Computed values

compound & space group & measured & method & remark & formation enthalpy [eV atom⁻¹] \\
\hline
SnCd2LaGe & I4mm & - & r2SCAN & - & -0.41 \\
RuTa5 & P4/mmm & - & r²SCAN+SOC & - & -0.21 \\
InPdIrSc & I-4m2 & - & MACE-MPA-0 (machine-learned potential) & - & -0.72 \\
W3Ir5 & Amm2 & - & PBEsol & - & -0.33 \\
BaCaSi4 & P-3m1 & - & LDA & - & -0.45 \\
Sn2Mg & R32 & - & LDA & - & 0.03 \\
BaTeF6 & C2/m & - & r2SCAN & - & -2.87 \\
Sr2AgMg & P4/mmm & - & SG4 & - & -0.10 \\
V4Nb2ZrHfGe4 & I4mm & - & HSE06 & - & -0.70 \\
Mo2ZrB2 & I4/mmm & - & TM & - & -0.46 \\
Zr4Ta2C3 & P3m1 & - & r²SCAN+SOC & - & -0.67 \\
Ta2PtCu3 & R-3m & - & PBEsol & - & -0.08 \\
Ba3GeS5 & P-43m & - & PBEsol+D3 & - & -1.74 \\
Sc2Hg2Ag2TeS5 & P1 & - & BEEF-vdW & doubtful: it includes the strain energy of another functional's geometry & -0.73 \\
Ag3AuTeSe & R3 & - & LDA & doubtful: it includes the strain energy of another functional's geometry & 0.08 \\
InGaB3As5 & Cm & - & PET-MAD-S 1.6 (machine-learned potential) & - & -0.02 \\
AlYLa2N & P4/mmm & - & vdW-DF-cx & - & -0.94 \\
NbGaO4 & C2/m & - & LDA & doubtful: it includes the strain energy of another functional's geometry & -2.70 \\
Au2Ba4AsP & P2/m & - & PET-MAD-S 1.6+D3(BJ) (machine-learned potential) & - & -1.08 \\
Cu2Na4PSb & Amm2 & - & PBEsol & - & -0.30 \\
chalcopyrite GaCuSe2 & - & formation enthalpy = -316.6 kJ/mol & LDA & - & -0.39 \\
Zn3YSb3 & P63/mmc & - & r2SCAN & - & -0.41 \\
NbBaSbO6 & Cm & - & r2SCAN & - & -2.48 \\
Ga7N2P5 & R3m & - & HSE06 & doubtful: it includes the strain energy of another functional's geometry & -0.31 \\
LaSn2Ge2 & P-3m1 & - & r²SCAN+SOC & - & -0.30 \\
V2WNb2 & R-3m & - & SevenNet-l3i5 (machine-learned potential) & - & -0.08 \\
Sr4SbBiO & I4mm & - & PBEsol & - & -1.58 \\
Sc2S & P63mc & - & PBEsol & - & -1.33 \\
Al4Si4As3P & Cm & - & r2SCAN & - & -0.37 \\
Ba2YS3 & P-3m1 & - & PET-OMat-S (machine-learned potential) & - & -2.02 \\
Au2Ag2CsRbP2 & C2 & - & PBEsol & - & -0.26 \\
AuTa4C2P & P-6m2 & - & r2SCAN & - & -0.69 \\